Simulation summary

- ZrWMo (Imma), (011) surface: DFT-PBEsol work function φ 3.21 eV
- TmHfN2(10-12) surface (P63/mmc): DFT (r2SCAN) work function φ 3.54 eV